Computed values

Formula	Space group	Functional	Remark	Magnetic moment per atom [μB/atom]
Mn4FeAs4	I4/m	r2SCAN meta-GGA	-	0.00
Rb2TlP7	P1	r2SCAN+rVV10	-	0.00
hexagonal CoReN2	P63/mmc, #194	r2SCAN meta-GGA	-	0.00
orthorhombic NiPd2ZnAl2	Pmc21, #26	r2SCAN meta-GGA	-	0.00
NiAs-type rhodium monotelluride	-	vdW-DF-cx	-	0.00
Ag3CuZnBeSi2Se7S	P1	r2SCANh	-	0.00
trigonal Li2Cu2ScTe4	P-3m1, #164	optB86b-vdW	-	0.00
Cr5C4N	Amm2	DFT (PBEsol)	-	0.00
hexagonal Au3Si4P4H	P63mc, #186	r2SCAN meta-GGA	-	0.00
cubic Cs2Ni2W3O12	P213, #198	r2SCAN meta-GGA	the magnetic order is undecided	0.00
LiPdH3	Pm-3m	DFT (PBEsol)	-	0.00
tetragonal YRe2Si2	I4/mmm, #139	r2SCAN meta-GGA	-	0.00
triclinic Ni9O14	P-1, #2	r2SCAN+U	-	0.00
monoclinic Li2VO3	C2/c, #15	r2SCAN+U	-	0.00
orthorhombic AlGe3Sb	Pnma, #62	HSE06+D3	-	0.00
orthorhombic NdCrBeB3	Cmmm, #65	r2SCAN meta-GGA	4f moments left out	0.00
tetragonal La3Pd2O6	I4/mmm, #139	r2SCAN meta-GGA	-	0.00
tetragonal BaCu2O	P4/nmm, #129	r2SCAN meta-GGA	-	0.00
barite (barium sulphate)	-	r2SCAN meta-GGA	-	0.00
Ca4InPb3	Im-3m	r2SCAN meta-GGA	-	0.00
Sc3SiB5	P-62m	r2SCAN+rVV10	-	0.00
monoclinic Sr3TiNb4O15	Pc, #7	r2SCAN+rVV10	-	0.00
hexagonal Al3B8	P6/mmm, #191	r2SCAN meta-GGA	-	0.00
rhombohedral YBiZrO4Se	R3m, #160	r2SCAN+rVV10	-	0.00
rhombohedral magnesium orthotellurate (Mg3TeO6)	R-3, #148	r2SCAN meta-GGA	-	0.00
tetragonal Sc2TaPt9	P4/mmm, #123	r2SCAN meta-GGA	-	0.00
cubic La4NiTe4	P-43m, #215	r2SCAN meta-GGA	-	0.00
rhombohedral ZnGa3Al3	R3, #146	r2SCAN meta-GGA	-	0.00
KCuO2	I41/amd	r2SCAN+U	-	0.00
monoclinic Mn3Al4Ge2	C2, #5	r2SCAN meta-GGA	-	0.00
tetragonal Ca2LuSnN	P4/mmm, #123	r2SCAN+rVV10	-	0.00
rhombohedral K2SrMo2O8	R-3m, #166	r2SCAN+rVV10	-	0.00